First-principles data

Within hybrid DFT (HSE06), Pd3Sn [Pmmn] is found to have a heat of formation of -0.7 eV atom⁻¹.
NaHHfF6 [P1] was studied in DFT (r2SCAN) (remark: doubtful), where its harmonic average of the effective mass of holes over crystal directions equals 5.650 m₀.
Within DFT (PBEsol), K2VMnF6 [Fm-3m] is found to have a shear modulus (VRH average) of 27.49 GPa, a Hill-averaged Young's modulus of 73.43 GPa, a C11 of 136.7 GPa, a C12 of 43.24 GPa, a C44 of 19.00 GPa and a maximum site-projected spin moment of 4.354 μB.
Within DFT (r2SCAN), Ca7MgSi4 [P-43m] is found to have a volumetric mass density of 1.959 g/cm³, a mean nearest-neighbour (NN) spacing of 3.045 Å, an a-axis length of 7.071 Å, a mean bond length at the Mg site for 4-fold coordination of 3.010 Å and a mean bond length at the Ca site for 4-fold coordination of 3.070 Å.
AlGa3N2P2 [P3m1] was studied in LAK (remark: doubtful: it includes the strain energy of another functional's geometry), where its heat of formation equals -0.4 eV atom⁻¹.
Within r²SCAN+SOC, Ti6GaSi [P-6m2] is found to have a density of electronic states g(E) within roughly 0.2 eV on either side of the Fermi level of 0.628 states/eV per atom.
GaAl3BP5 [R3m] was studied in DFT (r2SCAN) (remark: without LO-TO splitting), where its highest-frequency Γ mode without LO–TO splitting equals 725 cm^-1.
Within MACE-MPA-0 (machine-learned potential), IrPtNiAl3 [P4mm] is found to have a heat of formation of -0.8 eV atom⁻¹.
AgPN2 [I-42d] was studied in DFT (r2SCAN), where its a-axis length equals 4.868 Å, its c equals 7.447 Å, its volumetric mass density equals 6.279 g/cm³, its mean nearest-neighbour (NN) spacing equals 1.831 Å and its mean bond length at the P site for 4-fold coordination equals 1.642 Å.
Within AM05, YRu2AsSi [I4mm] is found to have a calculated band gap of 0.0 eV.
Cu2ScGaS4 [I-4] was studied in DFT (LDA), where its atomic volume equals 19 Å3/atom.
Within EAM (force field), TaTi2Mo9 [Immm] is found to have a v_t (polycrystal) of 3.246 km/s and a Θ_D (elastic) of 427.9 K.